DFT results

1. cubic Sr2CoPd6 [No. 225]: r2SCAN density 8.46 g/cm³, energy above competing phases 128 meV/atom, cohesive energy 4.01 eV/atom, states at Fermi level 0.33 per eV per atom
2. monoclinic BaMnTaO5 [No. 12]: r2SCAN+U density 7.40 g/cm³, energy above competing phases 18 meV/atom
3. monoclinic Ga4O5 [No. 4]: r2SCAN density 5.61 g/cm³, energy above competing phases 31 meV/atom, cohesive energy 4.75 eV/atom
4. AuTaO4 [P42/mcm]: r2SCAN density 8.91 g/cm³, energy above competing phases 257 meV/atom, cohesive energy 5.40 eV/atom
5. orthorhombic Fe3S2Cl5 [No. 44]: r2SCAN+U+rVV10 density 2.97 g/cm³, energy above competing phases 229 meV/atom
6. tetragonal ZrCoRh2 [No. 139]: r2SCAN density 9.75 g/cm³, cohesive energy 5.80 eV/atom
7. orthorhombic Sr3Ca2O5 [No. 71]: r2SCAN density 4.44 g/cm³, energy above competing phases 28 meV/atom, cohesive energy 5.42 eV/atom
8. trigonal DyAl2PBr6 [No. 143]: r2SCAN+rVV10 density 4.10 g/cm³, energy above competing phases 99 meV/atom
9. cubic Ti8ReFe7 [No. 221]: r2SCAN density 7.65 g/cm³, energy above competing phases 14 meV/atom, cohesive energy 5.10 eV/atom, states at Fermi level 0.20 per eV per atom
10. monoclinic FeIrAl [No. 12]: r2SCAN+rVV10 density 11.63 g/cm³, cohesive energy 5.98 eV/atom, states at Fermi level 0.26 per eV per atom
11. HoCoB5O10 [P21/c]: r2SCAN+U density 4.83 g/cm³, energy above competing phases 2 meV/atom
12. monoclinic Ni2SnO5 [No. 10]: r2SCAN+U+rVV10 density 5.88 g/cm³, energy above competing phases 50 meV/atom
13. Sn2GeSi [P3]: r2SCAN density 5.02 g/cm³, energy above competing phases 65 meV/atom, cohesive energy 3.70 eV/atom, states at Fermi level 0.18 per eV per atom
14. rhombohedral MnRu3Si4 [No. 146]: r2SCAN density 7.58 g/cm³, energy above competing phases 9 meV/atom, cohesive energy 5.68 eV/atom, states at Fermi level 0.25 per eV per atom
15. monoclinic Cs2AgCu2BeF10 [No. 8]: r2SCAN+U density 4.57 g/cm³, energy above competing phases 15 meV/atom
16. monoclinic La2GeTe4 [No. 12]: r2SCAN+rVV10 density 6.32 g/cm³, energy above competing phases 84 meV/atom, cohesive energy 4.54 eV/atom, states at Fermi level 0.16 per eV per atom
17. rhombohedral WMoFe2 [No. 160]: PBEsol density 12.78 g/cm³, energy above competing phases 10 meV/atom, states at Fermi level 0.88 per eV per atom
18. orthorhombic MnS (manganese monosulfide) [No. 72]: r2SCAN density 3.30 g/cm³, cohesive energy 4.10 eV/atom [experiment: MnS (Fm-3m): cohesive energy 4.03 eV per atom; MnS (α, cubic, Fm-3m): density 4 g/cm³ (298 K)]
19. monoclinic YScHfO5 [No. 9]: r2SCAN density 6.30 g/cm³, cohesive energy 7.30 eV/atom
20. CuZn2GaS4 [I-4], no spin: r2SCAN+rVV10 density 4.32 g/cm³, cohesive energy 3.69 eV/atom
21. tetragonal SrMn2Co2Ga2Ge2 [No. 99]: r2SCAN density 6.78 g/cm³, energy above competing phases 118 meV/atom, cohesive energy 3.74 eV/atom, states at Fermi level 0.43 per eV per atom
22. triclinic MoAu5P4 [No. 2], spin polarization neglected: r2SCAN+rVV10 density 11.20 g/cm³, cohesive energy 3.97 eV/atom, states at Fermi level 0.263 per eV per atom
23. monoclinic Y4N2SeS2 [No. 12]: r2SCAN density 4.44 g/cm³, energy above competing phases 19 meV/atom, cohesive energy 6.01 eV/atom
24. monoclinic Zn2InO4 [No. 10]: r2SCAN density 5.80 g/cm³, energy above competing phases 113 meV/atom, cohesive energy 3.87 eV/atom, states at Fermi level 0.04 per eV per atom
25. tetragonal Fe2Ir4ZnAl [No. 123]: r2SCAN density 14.95 g/cm³, energy above competing phases -11 meV/atom, cohesive energy 5.82 eV/atom, states at Fermi level 0.15 per eV per atom
26. orthorhombic V3Mn2Fe [No. 65]: r2SCAN density 6.63 g/cm³, energy above competing phases 7 meV/atom, cohesive energy 4.37 eV/atom, states at Fermi level 0.49 per eV per atom
27. monoclinic RuTeS [No. 14]: r2SCAN+rVV10 density 7.61 g/cm³, energy above competing phases 83 meV/atom, cohesive energy 4.58 eV/atom
28. monoclinic SrCuCrF6 [No. 4]: r2SCAN+U density 4.48 g/cm³, energy above competing phases 63 meV/atom
29. Hg3Cd4Te6I2 [P3m1]: r2SCAN density 6.25 g/cm³, energy above competing phases 28 meV/atom, cohesive energy 1.88 eV/atom
30. triclinic Sr2WO4S [No. 2]: r2SCAN density 5.20 g/cm³, energy above competing phases 61 meV/atom, cohesive energy 5.96 eV/atom
31. triclinic VMoCoAgZnSi [No. 1]: r2SCAN density 8.41 g/cm³, energy above competing phases 98 meV/atom, cohesive energy 4.23 eV/atom, states at Fermi level 0.49 per eV per atom
32. monoclinic NiCu2GeP4 [No. 4]: r2SCAN+rVV10 density 5.07 g/cm³, energy above competing phases 51 meV/atom, cohesive energy 4.12 eV/atom, states at Fermi level 0.17 per eV per atom